DFT results

VFe6Rh in #123 by r²SCAN -> σ_abs/V for a small spherical nanoparticle in water at λ = 400–700 nm 11 μm²/μm³, σ_abs/V for a small spherical nanoparticle in water at λ = 700–1350 nm 4.4 μm²/μm³
SmYbSe3 in #63 by r²SCAN+rVV10 -> σ_abs/V for a small spherical nanoparticle in water at λ = 400–700 nm 4.4 μm²/μm³, σ_abs/V for a small spherical nanoparticle in water at λ = 700–1350 nm 4.5 μm²/μm³
Mg5ZrZn6 in Cmmm by r²SCAN -> σ_abs/V for a small spherical nanoparticle in water at λ = 400–700 nm 12 μm²/μm³, σ_abs/V for a small spherical nanoparticle in water at λ = 700–1350 nm 3.5 μm²/μm³
Bi2InS4 in #55 by r²SCAN -> σ_abs/V for a small spherical nanoparticle in water at λ = 400–700 nm 6.0 μm²/μm³, σ_abs/V for a small spherical nanoparticle in water at λ = 700–1350 nm 6.2 μm²/μm³
Hf2Fe3Ru in #194 by r²SCAN -> σ_abs/V for a small spherical nanoparticle in water at λ = 400–700 nm 11 μm²/μm³, σ_abs/V for a small spherical nanoparticle in water at λ = 700–1350 nm 3.5 μm²/μm³
SrPd4Sn2 in #136 by r²SCAN -> σ_abs/V for a small spherical nanoparticle in water at λ = 400–700 nm 24 μm²/μm³, σ_abs/V for a small spherical nanoparticle in water at λ = 700–1350 nm 5.2 μm²/μm³
SrZn4Si2 in #65 by r²SCAN -> σ_abs/V for a small spherical nanoparticle in water at λ = 400–700 nm 8.6 μm²/μm³, σ_abs/V for a small spherical nanoparticle in water at λ = 700–1350 nm 5.3 μm²/μm³
La6Ru2IrAu in #146 by r²SCAN -> σ_abs/V for a small spherical nanoparticle in water at λ = 400–700 nm 15 μm²/μm³, σ_abs/V for a small spherical nanoparticle in water at λ = 700–1350 nm 5.2 μm²/μm³
AsTeSe3 in #11 by r²SCAN+rVV10 -> σ_abs/V for a small spherical nanoparticle in water at λ = 400–700 nm 10 μm²/μm³, σ_abs/V for a small spherical nanoparticle in water at λ = 700–1350 nm 2.8 μm²/μm³
La6YTe8 in Fm-3m by r²SCAN+rVV10 -> σ_abs/V for a small spherical nanoparticle in water at λ = 400–700 nm 9.4 μm²/μm³, σ_abs/V for a small spherical nanoparticle in water at λ = 700–1350 nm 23 μm²/μm³
ZrIrZn2 in #59 by r²SCAN -> σ_abs/V for a small spherical nanoparticle in water at λ = 400–700 nm 11 μm²/μm³, σ_abs/V for a small spherical nanoparticle in water at λ = 700–1350 nm 4.3 μm²/μm³
CrFeSb in F-43m by r²SCAN -> σ_abs/V for a small spherical nanoparticle in water at λ = 400–700 nm 13 μm²/μm³, σ_abs/V for a small spherical nanoparticle in water at λ = 700–1350 nm 8.9 μm²/μm³